Computed values

With r²SCAN, we obtain for an O atom (bonded to 1 In and 3 Zn; 3.54 Å from the defect) at an O vacancy (charge +2; the missing O was bonded to 1 Ga and 2 Zn; nearest metals Zn at 2.2 Å, Ga at 2.3 Å, Zn at 2.5 Å, Zn at 3.1 Å and Ga at 3.7 Å) in low-density a-InGaZnO4 model with ρ = 5.53 g·cm⁻³ (remark: not checked against measurements; a learned potential made the glass; without the cell's charged background, about 0.2 eV higher per unit of positive charge; with the core hole its sign may differ) an initial-state oxygen 1s core-electron binding energy minus its mean value in the film without defects of 0.34 eV and a defect-induced initial-state shift in the O 1s binding energy of the same atom of 0.21 eV.
Calculations on the reaction [C5H7O2]* + Mo(NtBu)2(NMe2)2 → NMe2* + [C5H7O2]Mo(NtBu)2(NMe2)* (Mo(NtBu)2(NMe2)2 = bis(tert-butylimido)bis(dimethylamido)molybdenum) at a full inhibitor layer of acetylacetone (enol) (bound by Hacac → C5H7O2* + ½ H2; 2.7 per nm²) on bare W(110) (1.48 nm² cell, gas at 10 Pa) with transition-state theory on rev-vdW-DF2//r2SCAN+rVV10 (remark: not checked against measurements; a higher saddle may lie on the way; with estimated vibrations) yield an activation energy of the reaction from the adsorbed state, from the local Arrhenius slope at 250 °C of 3.85 eV, a lg(k/s⁻¹) for the reaction starting from the adsorbed state, 250 °C of -27.8, a common logarithm of the rate coefficient for the reverse process (per second) at 250 °C of 0.7 and a log10 of the forward rate per site in s⁻¹ at 250 °C, ignoring the reverse reaction of -37.5.
Calculations on a surface Mo atom (bonded to O and 10 Mo, and to Cl of the adsorbate; 1.1 Å below the adsorbate-free surface's top heavy atom; one of 2 alike) beside reacted AlCl3 (split into AlCl2 (on O) and Cl (on Mo)) on Mo(110) slab with a p(2×1) array of O adatoms in threefold-coordinated hollows (½ monolayer) (surface coverage 0.89 nm⁻²) with r2SCAN on r2SCAN+rVV10 geometries (remark: other products may be lower) yield a Q_Bader of Mo (ground state) of 0.50 e, a net Bader charge of the core-ionized molybdenum atom, core-hole charge included of 0.05 e and a range of initial-state Mo 3d5/2 core-level shifts among like atoms (max − min) of 0.06 eV.
With r²SCAN, we obtain for fluorite-type PtGa2 (relaxed using the r2SCAN functional) a ρλ at constant λ of 8.13 ×10⁻¹⁶ Ω m².
With HSE06-D3(BJ)//r2SCAN+rVV10, we obtain for the etch step (*Si)Si(OH)3 + HF(g) → *SiH + SiF(OH)3(g) (HF breaking the last Si-Si back bond) on H-covered Si(111) with one adatom bound to each topmost Si (periodic slab with a lateral area of 1.15 nm²) (remark: not checked against measurements) an energy of adsorption before reaction (negative = favourable) of -0.52 eV, a relative energy of the separated products (separated reactants = 0) of -1.04 eV, a reaction energy before product desorption (relative to isolated reactants) of -1.33 eV and a desorption energy of the gas-phase product of 0.29 eV.
With r2SCAN+rVV10//rev-vdW-DF2, we obtain for the dissociation of SiBr3Cl* into SiBr3* and Cl* on the Si-terminated TiSi(210) surface (lattice parameters b < c < a) (remark: the same calculation in rev-vdW-DF2 missed its lab check; the path may rise further; only an estimate, as no saddle converged) a barrier height from the adsorbed reactant to the transition state of 0.23 eV and a transition-state energy relative to the gas-phase reactant of -0.52 eV.
With r2SCAN molecular dynamics, we obtain for the recoil ejection of Al from the surface of pristine aluminum (111) surface (kick 50° from the outward normal at a random open azimuth to the Al atom, which has 9 Al-Al bonds to the surface and is outermost, 0.83 nm² cell at 0 K, one trajectory after a recoil of 6.658 eV) a potential energy gain after 81.51 fs of 3.90 eV, a potential energy gain after 98.33 fs of 4.18 eV, a potential energy gain after 119.93 fs of 4.43 eV and a potential energy gain after 143.37 fs of 4.64 eV.
With RPBE//rev-vdW-DF2, we obtain for hydrogen transfer from adsorbed Ta(CH3)2(NH2)Cl2 to the N-terminated ε-TaN(10-11) surface to form adsorbed Ta(CH3)2(NH)Cl2 (remark: a reactant or product has no intact minimum) a barrier height from the adsorbed reactant to the transition state of 1.32 eV.
Calculations on an O atom (bonded to 2 Ga and 1 Zn at 1.84 to 1.99 Å) in a-GaZnO (Ga:Zn = 2:1) (defect-free, melt-quenched sample 1) with LAK on r2SCAN geometries (remark: such values missed their lab check; a learned potential made the glass) yield an electric quadrupole coupling constant C_Q of the O-17 nucleus of 5.14 MHz.
Calculations on splitting of chemisorbed TaF2 into adsorbed TaF and a fluorine adatom on Al-terminated Al3Ta(110) with r2SCAN+rVV10//rev-vdW-DF2 (remark: the same calculation in rev-vdW-DF2 missed its lab check; DFT didn't follow the whole path) yield a barrier height from the adsorbed reactant to the transition state of 0.79 eV.
With transition-state theory with Eckart tunneling on PBE0-D3(BJ)//ωB97X-D3(BJ), we obtain for the vapor-phase reaction of Ir(acac)(CO)2 with SiH2Cl2 to form the oxidative-addition product IrH(SiHCl2)(acac)(CO)2 (acac: acetylacetonate) (remark: the same calculation in ωB97M-V missed its lab check on rates; may be far slower at low pressure) a decadic logarithm of the reaction rate constant in cm³ per molecule per second at 100 °C in the high-pressure limit of -21.2, a decadic logarithm of the reaction rate constant in cm³ per molecule per second at 200 °C in the high-pressure limit of -20.0, a decadic logarithm of the reaction rate constant in cm³ per molecule per second at 300 °C in the high-pressure limit of -19.1 and a decadic logarithm of the reaction rate constant in cm³ per molecule per second at 400 °C in the high-pressure limit of -18.5.
Calculations on regular Ga-O bonding site near the all-amorphous interface of HfO2 on InGa3Zn2O8 (1.6 Å into the amorphous InGa3Zn2O8 from interface 2, total charge 0, reaction: among the atoms of Ga-O + H2, a step that breaks Ga-O, In-O, In-O, Hf-O, Hf-H and H-H and forms In-H, O-Hf and O-H) with HSE06 (remark: one path at one site in one model; a more direct path may be much lower; the reactants have a lower arrangement; not checked against measurements) yield a ΔE‡ (forward) of 1.07 eV.
Calculations on the reaction O-H* + HfCp(NMe2)3 → O-Hf(C5H5)(NMe2)2* + HNMe2 (HfCp(NMe2)3 = (cyclopentadienyl)tris(dimethylamido)hafnium) on methylated amorphous SiO2 (a model of SiOCH), with 2.8 Si-CH3 and 1.4 OH per nm² (1.45 nm² cell, gas at 10 Pa) with transition-state theory on rev-vdW-DF2//r2SCAN+rVV10 (remark: this method missed its lab check on sticking probabilities; one patch of a glass that a learned potential made; the slab may have a lower form) yield a log10 of net reaction events per site per second at 150 °C, disregarding competing reactions of 4.1, a log10 of net reaction events per site per second at 250 °C, disregarding competing reactions of 3.9, a log10 of net reaction events per site per second at 350 °C, disregarding competing reactions of 3.0 and a log10 of net reaction events per site per second at 450 °C, disregarding competing reactions of 2.2.
With LDA on r2SCAN+rVV10 geometries, we obtain for an O-site vacancy at the (100)-plane 180° domain wall in Pca2₁ orthorhombic HfO2 (tetragonal mode in phase across the wall, in-register polar layers, 0 charge state, defect position (0.25, 0.25, 0.25) in nonpolar parent cell units, O site of coordination number 4, one defect every 51 Å² of wall) (remark: not checked against measurements) an absolute difference in defect energy between the two domains of 0.002 eV.
With rev-vdW-DF2, we obtain for Cl-precovered (7.3 atoms/nm²), Si-terminated C54-TiSi2(111) with adsorbed SiH3 (simulation cell of 1.36 nm² in the surface plane) (remark: the surface itself rearranges; the layer rearranges into a lower form than its reference; an adsorbed state may be short-lived; the layer has a lower arrangement that the search missed; may include a further rebuilding of the surface) a minimum Si(ads)-Si(surf) bond distance of 2.36 Å and an intra-adsorbate Si–H bond length of 1.49 Å.
With r²SCAN, we obtain for an ordered alloy with Sb on 1 of 4 As sites in GaAs [F-43m] (cell formula Ga4As3Sb, SG P-43m, charge 0, shear plane (111), shear direction [11-2], other σij = 0) (remark: not checked against measurements; earlier instabilities weren't tested) a theoretical shear strength at the first true-stress peak of 5.44 GPa, a shear strain (engineering) at peak stress of 28 % and an ideal shear strength change (τ_alloy − τ_host)/τ_host of -14.4 %.
Calculations on the gas-phase dissociation YMe3 → YMe2 + CH3 with ωB97M-V//ωB97X-D3(BJ) (remark: not checked against measurements) yield a bond strength (BDE, 0 K) of 2.88 eV.
With HSE06 on r2SCAN+rVV10 geometries, we obtain for a free-standing (100) film of 6 cation layers cut from body-centred tetragonal (P42/mnm) AlN (Miller indices referred to a 5.3 × 5.3 × 3.1 Å cell, clean surface) (remark: not checked against measurements; the k-mesh can miss a band edge) an average ionization potential of the two surfaces of 6.32 eV, a depth of the conduction band minimum below the vacuum level, averaged over both faces of 1.88 eV and a calculated energy band gap (counting any surface states) of 4.44 eV.
Calculations on the beryllium–rubidium neutral-atom pair in isolation (lowest state found, head-on (180° c.m. scattering), c.m. energies) with scalar-relativistic PBE0 (remark: not checked against measurements) yield a distance of closest approach at 1000 eV of 0.3394 Å and a distance of closest approach at 3000 eV of 0.1983 Å.
Calculations on the potassium–germanium neutral-atom pair in isolation (collision treated classically, repulsive wall only, lowest state found, as a function of relative translational energy) with scalar-relativistic r2SCAN (remark: not checked against measurements) yield a σMT(E = 100 eV) of 3.81 Å², a σMT(E = 300 eV) of 2.18 Å², a σMT(E = 1000 eV) of 1.08 Å² and a σMT(E = 3000 eV) of 0.530 Å².
With r2SCAN-D4//PBE0-D3(BJ), we obtain for the gas-phase reaction RhH(CO)4 → Rh(CO)4 + H (remark: not checked against measurements) a molar reaction enthalpy at 298 K of 275.2 kJ/mol.
With r2SCAN+rVV10, we obtain for the reaction N-H* + MoO2Br2 → N-MoO2Br* + HBr at a full inhibitor layer of acetic acid (bound by AcOH + NH2* → C2H3O2* + NH3; 4.3 per nm²), less one molecule per cell, on amorphous Si3N4 with 4.3 NH2 and 4.3 NH per nm² (1.16 nm² cell) (remark: not checked against measurements; its edge-sharing tetrahedra may be unusually reactive; one patch of a glass that a learned potential made; the slab has a lower form) a transition-state energy relative to the separated reactants of -0.07 eV, an activation barrier from the adsorbed state of 1.27 eV, an inhibitor-induced shift in transition-state energy (inhibited minus uninhibited surface, each at its best site) of 0.75 eV, an adsorbed-product state energy with respect to the isolated reactants of -0.36 eV and an overall energy change of reaction from isolated reactants to isolated products of 0.00 eV.
Calculations on sphalerite-structure AlN:Y (25 at.% of cations) (unstressed, disorder represented by a single Al36Y12N48 quasirandom cell) with r²SCAN (remark: not checked against measurements) yield a lattice constant a of 4.588 Å.
Calculations on NiAl [Pm-3m] (in compression along [110], other stresses relaxed) with RPBE yield a compressive load per unit instantaneous area at 0.8% axial shortening of 1.46 GPa, a compressive load per unit instantaneous area at 2% axial shortening of 3.56 GPa, a compressive load per unit instantaneous area at 4% axial shortening of 6.77 GPa, a compressive load per unit instantaneous area at 6% axial shortening of 9.59 GPa, a compressive load per unit instantaneous area at 8% axial shortening of 11.8 GPa and a compressive load per unit instantaneous area at 10% axial shortening of 13.3 GPa.